Simulation summary

cubic ReTeSe in #216 / HSE06 with spin-orbit coupling / calculated energy band gap 0.40 eV
orthorhombic Mg2HgCdS4 in #31 / r²SCAN / mass per unit volume 4.23 g/cm^3 / energy above the convex hull of competing phases 23 meV atom⁻¹ / atomization energy per atom 3.16 eV per atom
rhombohedral GaGe8As in #160 / HSE06 / calculated energy band gap 0.72 eV
rhombohedral Gd7ScMo6O30 in #148, temperature: 300 / HSE06 / relative weight of the four-phonon channel in the scattering of phonons that carry heat, from HSE06-based Boltzmann transport at 300 K 11.8 % / thermal-conductivity-weighted median phonon mean free path at 300 K from HSE06 BTE calculations 8.3 nm
cubic Ti3MoC4 in #221 / r²SCAN / average volume per atom 10.1 Å³/atom
Ag2MgSnTe4 in I-4, (101) surface / r2SCAN+rVV10 / surface energy per unit area 0.41 J/m²
alpha-RuP4, temperature: 600, bands: hse06, carriers: holes, doping: 19 / AMSET without the carriers' screening of phonons (r2SCAN's bands fitted to HSE06's, with spin-orbit coupling) / μh (AMSET, 600 K) 76 cm²/Vs / AMSET-calculated p-type mobility at 600 K along the axis with the second-highest mobility 66 cm²/Vs / ratio of POP to total scattering rate for holes in the pristine crystal at T = 600 K 91 % / polar optical phonon scattering rate of holes in the pure crystal at 600 K 34.8 per ps / μh (p = 10¹⁹ cm⁻³, 600 K, AMSET) 59 cm²/Vs / hole conductivity σp from AMSET (10¹⁹ holes/cm³, 600 K) 94 S/cm
tetragonal CuAlSi2As4 in #82, temperature: 300 / Boltzmann equation in PET-MAD, on a structure that the potential relaxed and DFT didn't / ratio of coherences' conductivity κC to total lattice thermal conductivity at 300 K (Boltzmann equation, machine-learned force field) 0.50 % / relative contribution of four-phonon processes to the scattering of heat-carrying modes at 300 K, from the Boltzmann transport equation with a machine-learned potential 11.6 % / cutoff MFP giving half of the total lattice thermal conductivity at 300 K by the BTE with a machine-learned force field 277.7 nm / 300 K lattice thermal conductivity (LTC) along a from the Peierls–Boltzmann equation using a machine-learned potential 23.59 W m-1 K-1 / phononic thermal conductivity κph parallel to the crystallographic b axis at 300 K from the BTE with a machine learning potential (MLP) 23.59 W m-1 K-1 / lattice thermal conductivity κL in the c direction at 300 K from the phonon BTE with a machine learning interatomic potential 21.07 W m-1 K-1
Os5PtB4 in P-6m2 / HSE06 / calculated energy band gap 0.00 eV
CsAu3S2 in P-3m1 / r²SCAN / bulk modulus 12 GPa
tetragonal Pt5InAs in #123 / r²SCAN / calculated energy band gap 0.00 eV
KCdBr3 in R-3 / r2SCAN+rVV10 / calculated Eg^dir 3.76 eV